Compound & Space group & Case & Theory & Remark & Bulk modulus [GPa] \\
\hline
CdZn4S2Te3 & Cm & - & Stillinger-Weber (force field) & - & 74 \\
Y4Ru4Ga & C2/m & - & PBEsol & - & 98 \\
Hf2RuPdP2 & P-4m2 & - & PBEsol & - & 172 \\
FePd8Cu2 & C2/m & - & MACE-MPA-0 (machine-learned potential) & - & 155 \\
BaLaTi2O5 & P4/mmm & - & SevenNet-l3i5 (machine-learned potential) & - & 131 \\
VPd2Au & R-3m & - & SevenNet-0 (machine-learned potential) & - & 151 \\
Au3BiTe4 & I4/mmm & - & PET-MAD-S 1.6 (machine-learned potential) & - & 62 \\
CaTiMnP2 & I-4m2 & - & PET-OMat-S (machine-learned potential) & doubtful: it relaxed to a cell whose proportions differ from the given one's by over 8% & 61 \\
NaAg2YCl6 & R3 & - & r²SCAN & - & 33 \\
Mg2BeCd3Se6 & P3m1 & - & r²SCAN & - & 54 \\
BaOsPtO6 & P-31c & - & MACE-MPA-0 (machine-learned potential) & - & 93 \\
FeGa4Al & I4/mcm & - & MACE-MPA-0 (machine-learned potential) & - & 70 \\
Fe2Co3Pt2Ni & I-4m2 & - & PET-OMat-S (machine-learned potential) & - & 152 \\
In3Al3P5Sb & P3m1 & - & MACE-MPA-0 (machine-learned potential) & - & 73 \\
CeSb5 & C2/m & - & PET-OMat-S (machine-learned potential) & - & 50 \\
MgYAu2 & Amm2 & - & PBEsol & - & 82 \\
CdSnTe2 & P4/mmm & - & PET-OMat-S (machine-learned potential) & - & 42 \\
Ba4BiTe2Br & I4/mmm & - & r²SCAN & - & 27 \\
Ni3Au3Sn2 & Pm & - & PET-OMat-S (machine-learned potential) & - & 123 \\
Na2CdGeS4 & Pmn21 & - & PET-MAD-S 1.6 (machine-learned potential) & - & 37 \\
Pt3Ag5 & R-3m & - & PET-MAD-S 1.6 (machine-learned potential) & - & 136 \\
ordered In0.2Al0.8P0.2Sb0.8 & I-4 & P = 1 GPa & PET-OMat-S (machine-learned potential) & - & 56 \\
W4IrRh3 & Fmm2 & - & PET-OMat-S (machine-learned potential) & - & 285 \\
La3CuN3 & P4/mmm & - & vdW-DF2 & - & 101 \\